DFT results

Sr₂ZrGeO₆ (No. 148)
functional: DFT (r2SCAN)
electronic permittivity: 4.10
lowest optical vibration at Γ: 26 cm⁻¹
highest vibration at Γ, with the longitudinal shift: 826 cm⁻¹

Cu₃SnTa₃O₁₁ (No. 167)
functional: r2SCAN+U
volume: 11.8 Å³ per atom

Zr₂GaN (No. 194), neutral gallium vacancy, gallium-rich environment
functional: DFT (r2SCAN)
formation energy: 2.82 eV

AgZn₆AlTe₂S₆ (No. 8)
functional: hybrid DFT (HSE06)
calculated band gap: 2.80 eV

Sr₃Al₁₀Si₂ (No. 139)
functional: DFT (r2SCAN)
surface energy of the lowest termination of the easiest face: 0.55 J/m²
work function of the lowest termination of the easiest face: 1.75 eV

Cd3SiO5 (P42/mcm)
functional: hybrid DFT (HSE06)
calculated least direct gap: 2.38 eV

Cu₃MnS₄ (No. 215)
functional: DFT (r2SCAN)
formation energy: -0.47 eV per atom

Lu15In4TiN20 (R3m)
functional: DFT (r2SCAN)
volume: 12.9 Å³ per atom

Nb₂Mo₂MnBeAlSi (No. 69), ion: Mn, by: vacancy, directions: 1
functional: r2SCAN (on a learned potential's structures, which DFT didn't relax again where its forces were small, with any size correction from that potential's own relaxations)
remark: here with no correction for the supercell's size
migration barrier for Mn by vacancies along the easiest path: 0.79 eV

YHf₂ZrN₄ (No. 166)
functional: DFT (PBEsol)
net magnetic moment: 0.00 μB per atom

Bi2Zr5O13 (P-1)
functional: DFT (r2SCAN)
remark: with spin-orbit coupling
energy above competing phases: 68 meV/atom

Zn₉Al₄Sb₄Se₉ (No. 82)
functional: DFT (r2SCAN)
density: 4.89 g/cm³
energy above competing phases: 34 meV/atom
cohesive energy: 2.97 eV/atom

Hf₉ZrInGa₃C₆Sb (No. 156)
functional: DFT (r2SCAN)
bulk modulus: 147 GPa

CaBe₈N₆ (No. 12)
functional: an optimally tuned hybrid
calculated band gap: 4.34 eV

K₈Sr₈PbSn₇HBr₂Cl₃₆F (No. 1)
functional: DFT (r2SCAN)
density: 3.32 g/cm³
energy above competing phases: 37 meV/atom
cohesive energy: 3.60 eV/atom

Li₂Mg₈InGaO₁₂ (No. 12)
functional: r2SCAN+rVV10
net magnetic moment: 0.00 μB per atom

CoSn-type PtTl
functional: r2SCAN-L
net magnetic moment: 0.00 μB per atom

BaPbS₂ (No. 141)
functional: r2SCAN+rVV10
volume: 29.4 Å³ per atom

ScTa₂₄As₁₆S₁₆ (No. 6)
functional: DFT (r2SCAN)
elongation of the equilibrium shape: 1.07
flatness of the equilibrium shape: 2.73
share of the equilibrium shape on its main form of face: 55 %
mean surface energy of the equilibrium shape: 0.88 J/m²
formation energy of a 5 nm particle: -0.749 eV per atom
sphericity of the equilibrium shape: 0.76

LiSi₂N₃ (No. 36)
functional: hybrid DFT (HSE06)
net magnetic moment: 0.00 μB per atom

Hf₅BN₃ (No. 8)
functional: DFT (r2SCAN)
elongation of the equilibrium shape: 1.06
flatness of the equilibrium shape: 1.03
mean surface energy of the equilibrium shape: 1.85 J/m²
formation energy of a 5 nm particle: -1.255 eV per atom
sphericity of the equilibrium shape: 0.84

BeAu2O4 (I41/amd), (001) surface
functional: r2SCAN+rVV10
semilocal electron affinity: 6.18 eV
semilocal ionisation energy: 7.68 eV

BaAg₂SiTe₄ (No. 121)
functional: DFT (r2SCAN)
bulk modulus: 35 GPa

Ag₆Al₁₀B (No. 160)
functional: DFT (r2SCAN)
density: 5.73 g/cm³
energy above competing phases: 76 meV/atom
cohesive energy: 3.45 eV/atom
states at Fermi level: 0.27 per eV per atom